DFT results

Task: estimate the r2SCAN+rVV10 result for non-polar orthorhombic (Pbcn) HfO2 with Lu on 6.25% of the cation sites and compensating vacancies on 1.56% of the O sites (stress-free, one quasi-random Hf30Lu2O63 cell).
Answer: volume per cation site 36.28 Å3

Task: estimate the optB88-vdW//r2SCAN+rVV10 result for the reaction Hf(NEtMe)4 → C12H31HfN4* + H* (by C-H scission; Hf(NEtMe)4 = tetrakis(ethylmethylamido)hafnium) at a full inhibitor layer of acetic acid (bound by AcOH → C2H3O2* + ½ H2; 6.7 per nm²), less one molecule per cell, on clean copper (111) surface (supercell area of 1.48 nm²) (remark: not checked against measurements; a product has no bond to the surface, and might desorb; the inhibitors move aside, over an unknown barrier).
Answer: reaction energy to the adsorbed products, relative to the separated reactants -0.22 eV

Q: What does harmonic transition-state theory on optB88-vdW//rev-vdW-DF2 give for the reaction CH3C(CH)C(CH2)CH3* → CH3C(C)C(CH2)CH3* + H* on Ru(0001) (remark: the same calculation in rev-vdW-DF2 missed its lab check on barriers)?
A: The base-10 logarithm of the forward reaction rate constant in s⁻¹ at 200 °C is 11.2, the base-10 logarithm of the forward reaction rate constant in s⁻¹ at 300 °C is 11.6, the base-10 logarithm of the forward reaction rate constant in s⁻¹ at 400 °C is 11.8 and the lg(k_rev/s⁻¹) at 300 °C, site-normalised, unit coverages is 8.1.

Q: What does GGA-PBEsol give for rutile-phase TiO2 containing 2 Ga in place of Ti and 1 vacant O site per 8 formula units (most stable candidate in the search, (101) layer of P1 symmetry locked in plane to the RuO2 lattice) (remark: not checked against measurements; for one orientation of the dopants)?
A: The ΔE_strain relative to the unstrained structure is 16.6 meV per formula unit, the ⟨σ∥⟩ (tension positive) is -4.9 GPa, the imposed in-plane lattice strain via the basal cell edge (+ = tensile) is -2.78 % and the imposed in-plane lattice strain via the c-axis length (+ = tensile) is 4.24 %.

Q: What does rev-vdW-DF2 give for the surface dissociation step Ti(NH3)Cl3* + * → Ti(NH2)Cl3* + H* on N/Ti-terminated TiN(100) (remark: this method missed its lab check)?
A: The intrinsic activation energy of the surface step, from the adsorbed reactant is 0.48 eV.

Task: estimate the r2SCAN+rVV10//rev-vdW-DF2 result for the reaction H2* + Br* → HBr* + H* on Si-terminated TaSi2(10-12) (remark: the same calculation in rev-vdW-DF2 missed its lab check; a lower path, on which other bonds change too, may exist).
Answer: activation energy Ea (reference: reactants adsorbed separately) 1.27 eV

Task: estimate the RPBE at r2SCAN's lattice result for germanium at a substitutional site next to a carbon interstitial in diamond cubic Si (charge -1, Cs symmetry, local vibrational mode: the highest of 2).
Answer: harmonic mode frequency ω (64-site supercell, Brillouin zone sampled at one point) 1002 cm⁻¹

Task: estimate the ωB97M(2)//PBE0-D3(BJ) result for gaseous Ni(iPrCp)2.
Answer: ΔE(BS singlet − triplet) 23.5 kJ/mol